Formula; Theory; log₁₀[ρc/(Ω cm²)]
sulfur atom replacing silicon at film site 8, with 5 titanium and 3 silicon neighbours, in wide sample 9 of an amorphous Ti0.50Si0.50 contact to silicon; a tunnelling model on HSE06+SOC; -8.98
arsenic dopant replacing silicon at site 1 of atomic plane 4 (coordinated by 4 Si) at the interface between silicon and amorphous Ti0.50Si0.50, wide sample 6; a tunnelling model on r²SCAN (VASP, relaxed); -9.40
Sb for Si in plane 4 (site 1, with 1 Ge and 3 Si as neighbours) at a contact of amorphous Ti0.50(Si,Ge)0.50 on Si0.5Ge0.5, wide sample 6; a tunnelling model on r²SCAN (VASP, relaxed); -9.26
B for Si in plane 3 (site 2, with 4 Si as neighbours) at a contact of amorphous Ti0.50Si0.50 on Si, sample 10; a tunnelling model on r²SCAN (VASP, relaxed); -9.21
Ga-doped a-Ti0.50(Si,Ge)0.50/Si0.5Ge0.5 contact sample 3 (dopant on Si site 1, plane 3, coordination: 2 Ge + 2 Si); a tunnelling model on HSE06+SOC; -9.07
wide sample 9 of an amorphous Ti0.50(Si,Ge)0.50 contact on Si0.5Ge0.5 with B-for-Ge substitution at site 5 (plane 1, 4 Ti and 2 Ge in the first coordination shell); a tunnelling model on HSE06+SOC; -9.05
P-doped a-Ti0.33(Si,Ge)0.67/Si0.5Ge0.5 contact sample 2 (dopant on Si site 1, plane 5, coordination: 2 Ge + 2 Si); a tunnelling model on HSE06 (our DFT code, unrelaxed); -9.38
substitutional antimony impurity at the amorphous-Ti0.50Si0.50-on-Si contact (sample 14, atomic plane 2, Si site 4, first shell of 3 Ti and 3 Si); a tunnelling model on HSE06+SOC; -9.24